r2SCAN run on Ba3Zn2(BO3)3F (Pnma) finished: hole mass (along b) = 13 m_e, hole mass (along c) = 14 m_e
r²SCAN+U run on BiCoO(PO4) (P2_1/c) finished: largest spin moment within a sphere = 2.61 μB, best other order less best altermagnet = -1.7 meV per magnetic atom
r2SCAN run on Mg3Au2Al7 (R-3m) finished: interband ε2 (0.5 eV) = 106, interband ε2 (0.75 eV) = 78, interband ε2 (1 eV) = 62, interband ε2 (1.25 eV) = 57, interband ε2 (1.5 eV) = 47, interband ε2 (2 eV) = 31
r2SCAN run on Cs2RbCd2F7 (I4/mmm) finished: distance to the next valence band = 0.00 eV
r²SCAN+rVV10 shifted to the HSE06 gap run on CaPb2S3 (Immm) finished: refractive index at 589 nm (along a) = 3.31, refractive index at 589 nm (along b) = 4.06, refractive index at 589 nm (along c) = 3.38
r2SCAN run on Na4Mg(SCN)6 (P-31c) finished: shear modulus = 8.9 GPa, Young's modulus = 21.8 GPa, Poisson ratio = 0.23, density = 1.74 g/cm³, hydrostatic bulk modulus = 13.4 GPa, universal anisotropy index = 0.47
r2SCAN run on Na2CdCl4 (Pbam) finished: bulk modulus = 29 GPa
r2SCAN run on Ni6CuZn3 (P2_1/m) finished: states at the Fermi level = 0.63 per eV per atom
r²SCAN+rVV10 run on GaI2Cl (P-1) finished: calculated least direct gap = 2.56 eV, calculated band gap with spin-orbit coupling = 2.36 eV
r2SCAN run on GdY2PtAu2In3 (Amm2) finished: net moment = 0.00 μB per atom
HSE06 run on C2H2KN5O2 (P2_1/c) finished: calculated least direct gap = 5.40 eV, calculated band gap with spin-orbit coupling = 5.40 eV
r2SCAN run on Hf15In4Al (P4/mmm) finished: volume = 21.2 Å³ per atom
r2SCAN run on Ca3Ag(CO3)4 (C2) finished: states at the Fermi level per eV per atom of its element (Ag 4d) = 0.59, states at the Fermi level per eV per atom of its element (Ca 3d) = 0.011, states at the Fermi level per eV per atom of its element (C 2p) = 0.001, states at the Fermi level per eV per atom of its element (O 2p) = 0.20
r2SCAN run on CaSF (I4/mmm) finished: calculated band gap = 2.28 eV
r2SCAN run on SrMg8Rh4 (I4/mmm) finished: resistivity times mean free path along worst axis = 23.6 ×10⁻¹⁶ Ω m²
r²SCAN+rVV10 run on AuInS2 (P2_1) finished: field gradient Vzz (In) = 8.38 ×10²¹ V/m², field gradient's asymmetry (In) = 0.50, quadrupole coupling size (In) = 156 MHz, highest NQR line (In) = 25.5 MHz
r2SCAN run on Mg3CrH7 (Cmcm) finished: energy of formation = -0.18 eV per atom
r2SCAN run on Rb4MgCdSn2 (C2/m), 119Sn Mössbauer spectrum finished: isomer shift against CaSnO3 or SnO2 (Sn) = 2.07 mm/s, quadrupole splitting (Sn) = -0.43 mm/s, field gradient Vzz (Sn) = 5.16 ×10²¹ V/m², field gradient's asymmetry (Sn) = 0.12
r2SCAN run on Y6C3Te2 (C2/m) finished: net spin moment (with spin-orbit coupling) = 1.27 μB per formula unit
r2SCAN run on Y3TiO5(OH)3 (P2_1/m) finished: electron mass (along a) = 4.0 m_e, electron mass (along b) = 4.1 m_e
r²SCAN+rVV10 run on Bi2Te3 (R-3c) finished: elastic constant (C11) = 52.7 GPa, elastic constant (C12) = 34.8 GPa, elastic constant (C13) = 37.2 GPa, elastic constant (C33) = 53.0 GPa, elastic constant (C44) = 13.2 GPa, elastic constant (C14) = -2.9 GPa
r2SCAN run on La3YSn12 (P4/mmm) finished: mean Bader basin volume (La) = 22.9 Å³, mean Bader basin volume (Y) = 17.3 Å³, mean Bader basin volume (Sn) = 29.1 Å³
r2SCAN run on Y5Ni2Ge (I4/mcm) finished: resistivity times mean free path along worst axis = 26.8 ×10⁻¹⁶ Ω m²
r2SCAN run on SrMg2Hf2O7 (I4/mmm) finished: energy of formation = -3.39 eV per atom
r2SCAN run on Ca6Zn5Si (Cmmm) finished: absorption of a small sphere in water (400 to 700 nm) = 31 μm²/μm³, absorption of a small sphere in water (700 to 1350 nm) = 6.3 μm²/μm³
r2SCAN run on LaCuO3 (Pbcm) finished: gap slope with pressure = 7.1 meV/GPa, calculated gap slope with log volume = -0.87 eV, calculated least direct gap slope with log volume = -0.89 eV, hydrostatic bulk modulus = 124 GPa
r2SCAN run on MgHfTa (Cmme) finished: absorption of a small sphere in water (400 to 700 nm) = 16 μm²/μm³, absorption of a small sphere in water (700 to 1350 nm) = 4.6 μm²/μm³
r²SCAN+U+rVV10 run on CuPuBr6 (C2/m) finished: nearest neighbours (Cu–Br) = 2.46 Å, nearest neighbours (Pu–Br) = 2.68 Å
r²SCAN+rVV10 run on CsTl2ScCl6 (R-3) finished: energy above hull = 59 meV/atom, cohesive energy = 3.72 eV/atom, density = 4.07 g/cm³, formation energy with spin-orbit coupling = -1.929 eV/atom
GW (G0W0 from r²SCAN) run on KReO4 (I4_1/a) finished: calculated least direct gap = 7.32 eV, quasiparticle weight at valence top = 0.77, quasiparticle weight at conduction bottom = 0.82, calculated band gap with spin-orbit coupling = 7.28 eV, calculated least direct gap with spin-orbit coupling = 7.28 eV
r2SCAN run on YCrFeSi2 (I-4m2) finished: largest spin moment within a sphere = 2.14 μB
r2SCAN run on NiZn2Al6 (P-62m) finished: states at the Fermi level = 0.25 per eV per atom